formula	symmetry	case	theory	remark	result
low-density a-InGaZnO4 (ρ = 4.75 g/cm³)	-	In atom (with a share of the trapped electrons; neighbours O at 2.11, 2.15, 2.20 and 2.24 Å; nearest metal Ga at 2.88 Å; 1.74 Å from the defect) at an O vacancy (charge 0; the missing O was bonded to 2 In and 1 Ga; nearest metals Ga at 1.4 Å, In at 1.7 Å, In at 2.3 Å, Ga at 3.3 Å and Zn at 3.8 Å)	LAK ΔSCF on r²SCAN geometries	not checked against measurements; a learned potential made the glass	core-level In 3d binding-energy shift (relative to its element's mean in the defect-free film) -0.33 eV
(2×2)-O_hcp/Ru(0001) at θ_O = 0.25	-	N atom (bonded to 2 C and Hf, and to Ru of the surface) of intact adsorbed HfCp(NMe2)3, coverage = 0.99/nm2	r²SCAN+rVV10	-	shortest bond length N-C 1.46 Å; longest bond length N-C 1.47 Å; bond length N-Hf 2.36 Å; bond length N-Ru (to the surface) 2.23 Å; height above the adsorbate-free surface's top heavy atom 1.3 Å
diamond cubic Si	Fd-3m	Pt on Si's site next to Zn on Si's site, net spin 0 μB at charge 0 and 1 μB at charge -1	DFT (r2SCAN)	such barriers missed their lab check, and real ones can be far lower	classical capture barrier from the configuration-coordinate curves (electron capture at charge 0) 0.01 eV; Marcus capture barrier (electron capture at charge 0) 0.01 eV; Marcus capture barrier (hole capture at charge -1) 1.12 eV
Zn0.67Mg0.33O (wurtzite), Al content 4.17% of cation sites, compensating cation vacancies 2.08% of cation sites	-	fully relaxed Zn29Mg16Al2O48 supercell, one special quasi-random structure	hybrid DFT (HSE06)	the same calculation in r2SCAN+rVV10 missed its lab check	optical permittivity perpendicular to c 3.26; optical permittivity along c 3.31